Calculated properties

hawleyite (CdS), point defect H_S by HSE06 → nearest-neighbour distance d_NN of H (neighbour: Cd), charge +1 1.96 Å, off-centre displacement of the H atom at charge +1 0.71 Å
monoclinic HfO₂ [P2₁/c], nearest-neighbor Si_Hf–Nᵢ pair, in the q = +3 charge state by r²SCAN → O Bader charge averaged over 2 atoms located 1.9 Å from the center of the defect -0.82 e, Bader charge on a single O atom at 2.0 Å from the defect centre, the lower of 2 distinct values there -1.49 e, q_Bader(O) for one atom 2.0 Å from the defect center (higher of 2 distinct values at this distance) -0.81 e, O Bader charge averaged over 2 atoms located 2.1 Å from the center of the defect -1.48 e, atoms-in-molecules (AIM) charge of one oxygen atom 2.2 Å from the defect's center -1.48 e, Hf Bader charge averaged over 2 atoms located 3.4 Å from the center of the defect 2.66 e
β-Ga2O3 (C2/m) with Zr on 4.17% of the Ga sites (1.6×10²¹ cm⁻³), periodic array of neutral dopants, site beside 6 O, at the undoped r2SCAN lattice, site symmetry m, no spin-orbit coupling by HSE06 on r2SCAN geometries (remark: not checked against measurements) → cell volume times rms matrix element of the dopant potential between conduction states separated by 0.67 Å⁻¹ and lying 1.21 eV from the band edge 6 eV Å³
atomic H on the Mo(110) surface, the most weakly bound atom of an adsorbed layer of 14.3 H atoms/nm² (8 per cell), with the others left on the surface, most stable site by rev-vdW-DF2 → height of the hydrogen atom over the uppermost atoms of the pristine surface 1.15 Å, nearest-neighbor H–Mo distance 1.91 Å, distance from H to its nearest H neighbor in the adlayer 2.73 Å, Bader charge on H -0.42 e
clean Si(001)-2×1, with its top layer of Ge, reaction Pb (adatom) + Ge (top layer) → Pb (top layer) + Ge (adatom) (incorporation of an adatom), 2.36 nm² cell by r2SCAN+rVV10 → change in the cell's outward dipole (with Pb in the top layer, and the Ge atom that it displaced as an adatom nearby, from the slab with Pb as an adatom) -0.07 e Å
splitting of chemisorbed CH₃CH₂CH₂CH₃ into adsorbed CH₃CH₂CH₂CH₂ and a hydrogen adatom on Si-terminated WSi₂(112) with the tetragonal structure by harmonic transition-state theory on RPBE//rev-vdW-DF2 → log10 of the reverse reaction rate per site in s⁻¹ at unit coverages and 300 °C -6.0, log10 γ at 300 °C, γ = reaction probability per gas-surface collision -18.4
gaseous cyclo[C(CH(CH3)2)CH2CH2C(CH3)CHCH], 10 Pa partial pressure, N₂ buffer gas at 100 Pa by unimolecular rate theory on PBE0-D3(BJ) (remark: the same calculation in ωB97M-V missed its lab check on main-group rates; faster routes may be missing) → log₁₀ k_uni,tot (s⁻¹), upper bound for one-step decomposition at T = 100 °C -17.6, log₁₀ k_uni,tot (s⁻¹), upper bound for one-step decomposition at T = 200 °C -9.8, log₁₀ k_uni,tot (s⁻¹), upper bound for one-step decomposition at T = 300 °C -4.7, log₁₀ k_uni,tot (s⁻¹), upper bound for one-step decomposition at T = 400 °C -1.1, lower-limit temperature for total one-step unimolecular decomposition at 0.01 s⁻¹ 370 °C
Si vacancy on the Ru/Si-terminated (110) surface of CsCl-type RuSi, unreconstructed by PBEsol + transition-state theory with r2SCAN vibrations (remark: the same calculation in r2SCAN missed its lab check on pure metals' adatoms) → log10 D of the defect itself, not weighted by its concentration, in cm²/s at 300 °C along [001] -9.5, log10(δD_s / cm³ s⁻¹) at 100 °C along [001], stoichiometric crystal -54.4, log10(δD_s / cm³ s⁻¹) at 300 °C along [001], stoichiometric crystal -38.9, log10(δD_s / cm³ s⁻¹) at 400 °C along [001], stoichiometric crystal -34.6
isolated neutral Ca–Sb diatomic system, ΔE = E_pair − ΣE_atom, lowest electronic state identified by scalar-relativistic CCSD(T) (remark: not checked against measurements; less sure, as one determinant describes the pair poorly) → interaction energy ΔE_int at 2.6 Å -0.213 eV
the reaction Al(CH3)2Cl* → Al(CH3)2* + Cl* on Al-terminated θ-CuAl2(001) precovered with 15.7 Al per nm², 1.46 nm² cell by r2SCAN+rVV10//rev-vdW-DF2 (remark: the same calculation in rev-vdW-DF2 missed its lab check on clean surfaces' barriers; the surface itself rearranges) → E_a from the adsorbed reactant 0.36 eV, reverse activation energy relative to the separately adsorbed products 0.22 eV, energy of the activated complex relative to the reactant in the gas phase -0.99 eV, ΔE_a,app (covered − clean), with gas-phase reference states -0.05 eV
gaseous Zn(allyl)2, name: bis(allyl)zinc by B2GP-PLYP-D3(BJ)//ωB97X-D3(BJ) (remark: not checked against measurements) → vertical ionization energy 7.96 eV, adiabatic IP 7.54 eV, AEA (anion rearranges) 0.03 eV, anion VDE (rearranged anion structure) 0.73 eV
the gas-phase dissociation RhCl(OH) → RhCl + OH by CCSD(T)//ωB97X-D3(BJ) (remark: not checked against measurements) → ΔE_diss(0 K) 3.08 eV
Si-O scission by H₃PO₄(aq) in Si(OH)₃-OSn(OH)₃ (Sn silicate cluster), 3 additional explicit H₂O, etchant at 1 mol L⁻¹, associative reaction path by ωB97M-V/SMD//B3LYP-D4 (remark: this method missed its lab check; includes the metal's uptake of water; the metal may hold too few waters; forms with a further bridge, which can be much lower, were left out) → electronic energy ΔE of the prereaction complex referenced to the free reactants -130.6 kJ/mol, ΔE‡_el (separated reactants → TS1, Si-O bond formation) -98.0 kJ/mol, electronic energy change from the separated reactants to the first intermediate (adduct) -106.2 kJ/mol, electronic energy of TS2 (H transfer) relative to the separated reactants -91.0 kJ/mol, ΔE_elec of INT2 (adduct) vs. separated reactants -103.7 kJ/mol, ΔE(TS3, H transfer) relative to isolated reactants -84.9 kJ/mol
Si0.5Ge0.5(100)-(2×1), with one Cl on each dimer atom, reaction Cl* + SiH4 → H* + SiH3Cl, 1.22 nm² cell, gas at 10 Pa by transition-state theory on ωB97M-V//r2SCAN+rVV10 (remark: r2SCAN+rVV10 missed its lab check on sticking probabilities; one random arrangement of the alloy) → log10 of the net rate per site in s⁻¹ at 150 °C, for this reaction in the absence of competing ones -12.8, log10 of the net rate per site in s⁻¹ at 250 °C, for this reaction in the absence of competing ones -10.0, log10 of the net rate per site in s⁻¹ at 350 °C, for this reaction in the absence of competing ones -8.1, log10 of the net rate per site in s⁻¹ at 450 °C, for this reaction in the absence of competing ones -6.6
wurtzite GaN [P63mc], B on Ga's site next to a vacancy of Ga, charge -2, spin 1/2, about C1 symmetry, nucleus: Ga with 4 N at 1.92 to 2.00 Å, 3.26 Å from the atom with the most spin by HSE06 (remark: the isotropic part lacks core polarization) → ⁶⁹Ga isotropic hyperfine coupling -5.85 MHz, dipolar hyperfine coupling T(⁶⁹Ga) (A∥ = A_iso + 2T) 0.56 MHz
P42/nmc tetragonal Hf₀.₅Zr₀.₅O₂, Al on 6.25% of cation sites, compensating O vacancies on 1.56% of O sites, in-plane lattice fixed to the polar phase's (111) plane at +3% biaxial strain, most stable orientation of this phase, one Hf₁₅Zr₁₅Al₂O₆₃ special quasirandom structure by GGA-PBEsol (remark: not checked against measurements; the tetragonal cell is distorted, and is tetragonal only on average) → computed bandgap energy (counting any defect levels) 4.0 eV